elementary step CH3CHNCH3* + * → CH3CNCH3* + H* on Ru(10-11) by r2SCAN+rVV10//rev-vdW-DF2 (remark: the same calculation in rev-vdW-DF2 missed its lab check) → forward activation barrier from the adsorbed reactant 0.10 eV, saddle-point energy with respect to the gaseous reactant -2.49 eV
Zn impurity at the Σ5 (310)[001] symmetric tilt grain boundary in face-centered cubic Cu, Cu substitutional site, 2.1 Å off the boundary plane, 1 solute/0.81 nm² by r²SCAN (remark: this method missed its lab check) → E_seg relative to a substitutional site in bulk Cu (negative if bound) -0.04 eV
methylated amorphous SiO2 as a model for SiOCH, with 2.8 Si–CH3 nm⁻² and 1.4 OH nm⁻², tricarbonyl(trimethylenemethane)ruthenium adsorbed, lateral cell area: 1.45 nm² by transition-state theory on rev-vdW-DF2//r2SCAN+rVV10 (remark: not checked against measurements; one patch of a glass that a learned potential made; the slab may have a lower form) → log10 of the first-order rate constant for molecular desorption in s⁻¹ at 150 °C 12.3
bare molybdenum(110), HfCl4 adsorbed on a full inhibitor layer of butylphosphonic acid (bound by BuPO3H2 → PC4H10O3* + ½ H2; 5.9 per nm²), less one molecule per cell,, supercell area 1.54 nm², p_gas = 10 Pa by transition-state theory on r2SCAN+rVV10 (remark: not checked against measurements; the reference layer relaxed to a lower form; with estimated vibrations) → common logarithm of the fraction of sites occupied by the intact molecule at equilibrium at 250 °C, disregarding reactions -9.6
neutral Be atom interacting with a neutral V atom in vacuum, lowest electronic state found, relative to the separated-atom limit by scalar-relativistic CCSD(T) (remark: not checked against measurements) → E_int at R = 0.7 Å 87.26 eV, E_int at R = 0.8 Å 51.76 eV, E_int at R = 0.9 Å 30.94 eV, E_int at R = 1 Å 19.09 eV, E_int at R = 1.1 Å 12.44 eV, E_int at R = 1.3 Å 6.274 eV
monoclinic (P21/c) Hf0.5Zr0.5O2 with S on 3.12% of the anion sites, unstressed, disorder represented by a single Hf16Zr16O62S2 quasirandom cell by r2SCAN+rVV10 → average Z*_Born(Hf) 5.24 e, average Z*_Born(Zr) 5.24 e, average Z*_Born(O) -2.64 e, average Z*_Born(S) -1.96 e
monoclinic HfO2 (#14), F–H defect pair (F_O–H_i), at the O site with 4 Hf neighbors (average distance 2.20 Å), spin moment 1 μB in the -1 charge state and 0 μB in the -2 charge state, with the -1 charge state in a metastable structure by DD-r2SCAN + one-dimensional multiphonon theory with HSE06 coupling (remark: it has rearranged away from the named sites; one charge is never the lowest (negative U); such values missed their lab check badly, and real capture can be far faster) → electron trapping cross-section at 300 K, direct multiphonon mechanism, trap charge -1 before capture 8.3e-16 cm²
product complex of the gas-phase protolysis NiCp2 + CH3OH → Ni(CH3O)Cp + CpH, triplet state by PW6B95-D3(BJ)//ωB97X-D3(BJ) (remark: not checked against measurements) → 298 K enthalpy referenced to the isolated reactants 65.8 kJ/mol
the third transition state in the aqueous cleavage of the Si-Si bond of SiH(SiH3)F-SiH3 (a cluster model of silicon) by OH⁻, 3 further explicit waters, etchant at 1 mol/L, associative path; at this point: H transfer by ωB97M-V/SMD//B3LYP-D4 → q_IAO(central Si) 1.26 e, charge of the departing Si atom in the intrinsic atomic orbital basis -0.09 e
sellaite (MgF2), C-for-F substitution by r²SCAN (remark: the spin is unsure; this charge state isn't settled) → local magnetic moment on the C atom in charge state +2, within its PAW sphere 0.48 μB, local magnetic moment on the C atom in charge state +1, within its PAW sphere 0.93 μB, local magnetic moment on the C atom in charge state 0, within its PAW sphere 1.32 μB, local magnetic moment on the C atom in charge state -1, within its PAW sphere 0.79 μB, local magnetic moment on the C atom in charge state -2, within its PAW sphere 0.38 μB
L12 Mg3In (#221) by RPBE → unit-cell parameter a 4.5558 Å
β-Si3N4 (P63/m), P on Si's site next to interstitial H, net spin 0 μB at charge +2 and 1 μB at charge +1, in a metastable form at charge +2 by r²SCAN (remark: it has rearranged away from the named sites; one charge is never the lowest (negative U); the pair isn't bound at some charges; this method missed its lab check) → charge-state transition level (+2/+1) referenced to the VBM 2.43 eV, charge-state transition level (+2/+1) under the CBM 2.56 eV
wurtzite AlN with 25% Ca and 12.5% Ta on the cation sublattice, unstressed, disorder represented by a single Al30Ca12Ta6N48 quasirandom cell by r2SCAN+rVV10 → calculated density 4.284 g cm⁻³, effective polar phonon wavenumber perpendicular to c 511 cm^-1, effective frequency of polar phonons polarised along c 438 cm^-1
t-phase HfO2 (space group P42/nmc) with 6.25 cation% Ti, epitaxial constraint: polar phase (111), biaxial strain -3%, orientation of lowest energy for this phase, 1 SQS, Hf30Ti2O64 by r²SCAN (remark: not checked against measurements; the tetragonal cell is distorted, and is tetragonal only on average) → mean high-frequency relative permittivity 4.66
O2* on Rh(111) at an acac precoverage of 1.3 nm⁻², 1.57 nm² cell, acac: acetylacetonate by RPBE//rev-vdW-DF2 (remark: the same calculation in rev-vdW-DF2 missed its lab check on clean surfaces) → adsorption energy E_ads (negative = bound) -0.94 eV
4H-SiC, P hopping between interstitial positions, path: the lowest for long-range travel within one plane, charge -1 by HSE06 (remark: a rival form or path lies close; not checked against measurements) → ΔVm (> 0 if the migration barrier rises under compression) -3.6 Å3, strain derivative of the migration barrier for biaxial strain in the (001) plane (tensile positive) 155 meV/%, lowest (signed) strain coefficient of the migration energy among orientations, under uniaxial tension along [100] -30 meV/%, highest change in migration barrier per unit tensile strain over all orientations, uniaxial stress along [100] 149 meV/%
SiH3Cl(a) → SiH2Cl(a) + H(a) on Si-terminated t-MoSi2(112) predosed to a coverage of 14.5 F atoms/nm², simulation cell of 1.24 nm² in the surface plane by harmonic transition-state theory on r2SCAN+rVV10//rev-vdW-DF2 (remark: the same calculation in rev-vdW-DF2 missed its lab check on clean surfaces' barriers; the surface itself rearranges; the layer rearranges into a higher form than its reference, and a lower one may exist; the layer has a lower arrangement that the search missed; may include a further rebuilding of the surface) → log10 of the reverse rate coefficient in s⁻¹ per surface site at 300 °C, for unit coverages of the reacting species -0.2
second transition state in the aqueous cleavage of the Si-O bond of SiF3-OSi(OH)3 (a cluster model of SiO2) by NH2OH (by its O), 3 further explicit waters, etchant at 1 mol/L, associative path; at this point: Si-O forms by B3LYP-D4/C-PCM → length of the Si–O bond to the leaving group 1.673 Å, imaginary-mode frequency νi (magnitude) 67 cm^-1, forming Si–O bond distance 2.836 Å, angle between the forming bond and the leaving-group bond 76 degrees
Sc-doped monoclinic Hf0.5Zr0.5O2 (P21/c) with Sc on 6.25% of cation sites and charge-compensating vacancies on 1.56% of O sites, epitaxial constraint: polar phase (001), biaxial strain -2%, orientation of lowest energy for this phase, 1 SQS, Hf15Zr15Sc2O63 by HSE06 on r2SCAN+rVV10 geometries (remark: not checked against measurements) → relative energy with respect to the ferroelectric Pca2_1 film -50.0 meV per formula unit
an isolated pair of neutral Ti and Ga atoms, lowest electronic state found by scalar-relativistic r2SCAN → energy of the next electron configuration found above the lowest at 0.25 Å separation 0.52 eV, energy of the next electron configuration found above the lowest at 0.3 Å separation 0.20 eV, energy of the next electron configuration found above the lowest at 0.35 Å separation 0.14 eV, energy of the next electron configuration found above the lowest at 0.4 Å separation 0.62 eV, energy of the next electron configuration found above the lowest at 0.45 Å separation 0.01 eV, energy of the next electron configuration found above the lowest at 0.5 Å separation 0.66 eV
bare tungsten(110), reaction PhSH → SPh* + H* (by S-H scission; PhSH = benzenethiol), lateral cell area: 1.13 nm² by optB88-vdW//r2SCAN+rVV10 (remark: not checked against measurements) → reaction energy to the adsorbed products, relative to the separated reactants -4.77 eV
clean TiN(100) surface, reaction [C2H6N]* + Mo(C6H6)2 → [C2H6N]Mo(C6H6)* + C6H6 at a full inhibitor layer of bis(dimethylamino)dimethylsilane (bound by SiMe2(NMe2)2 → SiC4H12N* + C2H6N*; 1.1 per nm²), less one molecule per cell,, lateral cell area: 1.78 nm² by r2SCAN+rVV10 (remark: not checked against measurements; a structure isn't fully relaxed; from a constrained structure, not a true saddle; its electronic state is in doubt) → saddle-point energy relative to the isolated reactants 1.46 eV
m-ZrO2 (011) slab in vacuum (P21/c, 16 cation layers), clean slab by r2SCAN+rVV10 (remark: not checked against measurements) → mean metal–ligand bond distance ⟨d⟩ in metal layer 1 numbered from the surface and averaged over the two faces 2.078 Å, mean metal–ligand bond distance ⟨d⟩ in metal layer 2 numbered from the surface and averaged over the two faces 2.138 Å, mean metal–ligand bond distance ⟨d⟩ in metal layer 3 numbered from the surface and averaged over the two faces 2.141 Å, mean metal–ligand bond distance ⟨d⟩ in metal layer 4 numbered from the surface and averaged over the two faces 2.145 Å, mean metal–ligand bond distance ⟨d⟩ in metal layer 5 numbered from the surface and averaged over the two faces 2.143 Å, mean metal–ligand bond distance ⟨d⟩ in metal layer 6 numbered from the surface and averaged over the two faces 2.143 Å
neutral Sn atom interacting with a neutral Sb atom in vacuum, lowest unrestricted SCF solution located by scalar-relativistic r2SCAN → expectation value of S² at a separation of 1.4 Å 0.76, expectation value of S² at a separation of 1.5 Å 0.76, expectation value of S² at a separation of 1.6 Å 0.76, expectation value of S² at a separation of 1.8 Å 0.76, expectation value of S² at a separation of 2 Å 0.76, expectation value of S² at a separation of 2.2 Å 0.76